First-principles data

trigonal Li3LaBi2 in P-3m1 / DFT (PBEsol) (remark: without LO-TO splitting) / top zone-centre optical mode: 358 cm⁻¹
plumbous oxide, two-dimensional crystal, under an in-plane biaxial strain of +0.5% / DFT (PBE) (remark: without LO-TO splitting) / top zone-centre optical mode: 448 cm⁻¹
tetragonal CaCoNiBi2 in I-4m2 / MACE-MPA-0 (machine-learned potential) (remark: doubtful: it relaxed to a cell whose proportions differ from the given one's by over 8%; without LO-TO splitting) / top zone-centre optical mode: 174 cm⁻¹
tetragonal PdNiPb in P4/nmm / SevenNet-0 (machine-learned potential) (remark: without LO-TO splitting) / top zone-centre optical mode: 181 cm⁻¹
ZrS2, sheet, +0.75% biaxial strain in its plane / DFT-LDA (remark: without LO-TO splitting) / top zone-centre optical mode: 340 cm⁻¹
monoclinic In5GaP6 in Pm / PET-OMat-S+D3(BJ) (machine-learned potential) (remark: without LO-TO splitting) / top zone-centre optical mode: 348 cm⁻¹
tetragonal Ba3NiP2O in P4/mmm / PET-OMat-S (machine-learned potential) (remark: without LO-TO splitting) / top zone-centre optical mode: 464 cm⁻¹
trigonal Al2Mo in P-3m1 / EAM (force field) (remark: doubtful; without LO-TO splitting) / top zone-centre optical mode: 280 cm⁻¹
Li2GdIn in Fm-3m / PET-OMat-S (machine-learned potential) (remark: without LO-TO splitting) / top zone-centre optical mode: 335 cm⁻¹
SrPbTi2O6 in Pmm2 / DFT (PBEsol) (remark: without LO-TO splitting) / top zone-centre optical mode: 718 cm⁻¹
rhombohedral ordered InP0.5As0.5 in R-3m / DFT (PBEsol) (remark: without LO-TO splitting) / top zone-centre optical mode: 209 cm⁻¹
cubic LiCNi3 in Pm-3m / DFT (PBE) (remark: without LO-TO splitting) / top zone-centre optical mode: 605 cm⁻¹